Crystal	Space group	Method	Remark	ACFDT-RPA formation energy [eV atom⁻¹]
Sn3S13	Cm, no. 8	the RPA on formation and cohesion (on PBEsol's orbitals)	from white Sn	-0.25
InAuLa	P-62m, no. 189	the RPA on formation and cohesion (on PBEsol's orbitals)	from fcc In	-0.77